| formula | system | theory | remark | result |
|---|---|---|---|---|
| the gas-phase abstraction Ti(CH3)2Cp2 + O → Ti(CH2)(CH3)Cp2 + OH | - | PBE0-D3(BJ)//ωB97X-D3(BJ) | the same calculation in ωB97M-V missed its lab check on transition metals' reaction enthalpies | ΔH_r(T = 298 K) -32.7 kJ mol⁻¹ |
| orthorhombic (Pca2_1) ZrO2(001) ferroelectric capacitor with Mo(110) electrodes at zero bias | 8 cation planes thick, bcc Mo strained to fit the film, abrupt single-domain model, polarization counted from cubic fluorite, with 1 O removed for each outermost cation at its top interface, polarized toward the top interface, at the interface that the polarization points toward | r²SCAN+rVV10 | not checked against measurements; the film reconstructed here | interlayer spacing between the last cation layer of the film and the first electrode layer 2.42 Å; first-layer buckling of the electrode 0.24 Å; total Bader charge in the interface-side half of the electrode slab -4.84 e/nm² |
| F-decorated V_N near the interface between Si3N4 and the polar Al0.25Ga0.75N surfaces | 1.2 Å into the amorphous Si3N4 from interface 1, the metal face, (0001), of Al0.25Ga0.75N against Si3N4 | hybrid DFT (HSE06) | one site in one model; not checked against measurements | energy gain on capture of a free F atom (positive if bound) without change of the charge state +2 6.55 eV; energy gain on capture of a free F atom (positive if bound) without change of the charge state +1 4.45 eV; energy gain on capture of a free F atom (positive if bound) without change of the charge state 0 5.23 eV; energy cost of removing the bound F as a free atom with the Fermi energy at the valence band edge E_v of Al0.25Ga0.75N 5.20 eV; binding energy with respect to free atomic fluorine for a mid-gap Fermi level in Al0.25Ga0.75N (positive means favourable) 5.40 eV; energy gain on capture of a neutral F atom from vacuum (Fermi level at the Al0.25Ga0.75N conduction-band minimum, positive if exothermic) 4.65 eV |
| interstitial H at the Σ9 (221)[1-10] symmetric tilt grain boundary in diamond-cubic Si | charge 0, one solute atom per 1.33 nm² | DD-PBE0 | not checked against measurements | solute trapping energy at the most stable trap site relative to an interstitial site in bulk Si, negative if trapped -0.21 eV |
| Si–N bond-breaking reaction of the SiCN model cluster Si(CH3)3-NHSiH3 with HF and HCl in water | 3 further explicit waters, etchant at 1 mol/L, its parts already together, direct path with no adduct | r²SCAN-D4/SMD//B3LYP-D4 | this method missed its lab check; ωB97M-V's Si-N barriers are far below those from measured etch rates | activation free energy at 25 °C (largest rise from the reactants or any earlier minimum) 38.7 kJ mol⁻¹; log₁₀(k_TST/s⁻¹) per bond (25 °C, [preassociated etchant] = 1 M) 6.0 |
| bare wurtzite ZnO(10-10) | surface O atom (bonded to 3 Zn, and to Si of the adsorbate; 0.1 Å below the adsorbate-free surface's top heavy atom) beside reacted Si2H6 (split into H4Si2 (on O and Zn) and 2 × H (on Zn)), coverage 0.75 per nm² | HSE06 ΔSCF on r²SCAN+rVV10 geometries | its lab check passed, but had no case like this; other products may be lower | O 1s binding energy (referenced to the vacuum level of the adsorbate-free surface, calibrated to one measured line) 536.47 eV; XPS chemical shift of O 1s from the substrate component 1.10 eV |
| (101)-oriented α-cristobalite SiO2 with a single-silanol surface concentration of 4.9 × 10¹⁴ cm⁻² | N atom (in C5H15N2O3Sn; bonded to 2 C and Sn; accepting an H bond from O; one of 2 alike) of the adsorbed product of the step O-SnMe(NMe2)2* + O3 → O-Sn(NMe2)2(OOOMe)* (earlier: SnMe(NMe2)3 binds at O-H and loses NMe2 as HNMe2), coverage 0.61 per nm² | HSE06 ΔSCF on r²SCAN+rVV10 geometries | not checked against measurements; the product may have lower forms | core-level N 1s binding-energy shift (relative to N bonded to 2 C and Sn in gaseous SnMe(NMe2)3) 1.38 eV |
| amorphous InGaO_x (In/Ga = 1/5) | O atom (bonded to 2 In and 1 Ga; 2.90 Å from the defect) at an O vacancy holding two H (charge +2; as one H on metal and a hydroxyl; the missing O was bonded to 1 In and 2 Ga; nearest metals Ga at 1.8 Å, Ga at 1.9 Å, In at 2.5 Å, Ga at 3.2 Å and Ga at 3.6 Å) | HSE06 on r²SCAN geometries | such values missed their lab check; a learned potential made the glass; the sign means little, as η is near 1 | oxygen-17 quadrupolar coupling C_Q 5.05 MHz |